First-principles data

| compound | space group | method | result |
|---|---|---|---|
| pentafluorophosphorane | P6₃/mmc | r2SCAN+rVV10 shifted to the HSE06 gap | long-wavelength index of refraction 1.36; electronic part of the relative permittivity (ε_el) 1.85; real part of the complex refractive index at 589 nm 1.36; birefringence in the long-wavelength limit 0.001; birefringence (λ = 589 nm) 0.001; Abbe number 150 |
| MgMnGa2O6 | R3 | r2SCAN+U shifted to the HSE06 gap | long-wavelength index of refraction 2.10; electronic part of the relative permittivity (ε_el) 4.41; real part of the complex refractive index at 589 nm 2.17; birefringence in the long-wavelength limit 0.020; birefringence (λ = 589 nm) 0.022; Abbe number 21 |
| Fe₂Cr₃O₁₂ | P1̄ | r2SCAN+U shifted to the HSE06 gap | long-wavelength index of refraction 2.24; electronic part of the relative permittivity (ε_el) 5.02; real part of the complex refractive index at 589 nm 2.40; birefringence in the long-wavelength limit 0.035; birefringence (λ = 589 nm) 0.052; Abbe number 9.5 |
| VPS4 | P-1 | r2SCAN+rVV10 shifted to the HSE06 gap | long-wavelength index of refraction 2.54; electronic part of the relative permittivity (ε_el) 6.43; real part of the complex refractive index at 589 nm 2.70; birefringence in the long-wavelength limit 0.390; birefringence (λ = 589 nm) 0.492; direct-transition absorption onset at α = 1 × 10⁴ cm⁻¹ 2.64 eV |
| zirconium phosphate sulfate | Pc | r2SCAN shifted to the HSE06 gap | long-wavelength index of refraction 1.66; electronic part of the relative permittivity (ε_el) 2.75; real part of the complex refractive index at 589 nm 1.68; birefringence in the long-wavelength limit 0.004; birefringence (λ = 589 nm) 0.005; Abbe number 46 |
| CsSi₃O₆(OH) | P2₁2₁2₁ | r2SCAN shifted to the HSE06 gap | long-wavelength index of refraction 1.53; electronic part of the relative permittivity (ε_el) 2.33; real part of the complex refractive index at 589 nm 1.54; birefringence in the long-wavelength limit 0.022; birefringence (λ = 589 nm) 0.023; Abbe number 79 |
| CaGd₂O₄ | Fd3̄m | r2SCAN shifted to the HSE06 gap | long-wavelength index of refraction 1.88; electronic part of the relative permittivity (ε_el) 3.54; real part of the complex refractive index at 589 nm 1.91; Abbe number 38; direct-transition absorption onset at α = 1 × 10⁴ cm⁻¹ 5.52 eV; theoretical optical absorption onset relative to E_g 0.17 eV |
| ZnMn₂O₈ | P3̄ | r2SCAN+rVV10 shifted to the HSE06 gap | long-wavelength index of refraction 2.39; electronic part of the relative permittivity (ε_el) 5.73; real part of the complex refractive index at 589 nm 2.65; birefringence in the long-wavelength limit 0.058; birefringence (λ = 589 nm) 0.057; Abbe number 5.6 |
| Tl2Ag2PaSe4 | C2/m | r2SCAN+rVV10 shifted to the HSE06 gap | long-wavelength index of refraction 2.79; electronic part of the relative permittivity (ε_el) 7.77; real part of the complex refractive index at 589 nm 3.02; birefringence in the long-wavelength limit 0.090; birefringence (λ = 589 nm) 0.132; direct-transition absorption onset at α = 1 × 10⁴ cm⁻¹ 2.20 eV |
| BaAg2HfF8 | P2/m | r2SCAN shifted to the HSE06 gap | long-wavelength index of refraction 1.57; electronic part of the relative permittivity (ε_el) 2.46; real part of the complex refractive index at 589 nm 1.58; birefringence in the long-wavelength limit 0.031; birefringence (λ = 589 nm) 0.032; Abbe number 67 |
| LiAc₄PtO₈ | Cmmm | r2SCAN shifted to the HSE06 gap | long-wavelength index of refraction 2.21; electronic part of the relative permittivity (ε_el) 4.90; real part of the complex refractive index at 589 nm 1.87; birefringence in the long-wavelength limit 0.243; birefringence (λ = 589 nm) 0.516; direct-transition absorption onset at α = 1 × 10⁴ cm⁻¹ 1.69 eV |
| AcPSe | I4mm | r2SCAN+rVV10 shifted to the HSE06 gap | long-wavelength index of refraction 2.90; electronic part of the relative permittivity (ε_el) 8.42; real part of the complex refractive index at 589 nm 3.13; birefringence in the long-wavelength limit 0.049; birefringence (λ = 589 nm) 0.141; direct-transition absorption onset at α = 1 × 10⁴ cm⁻¹ 0.76 eV |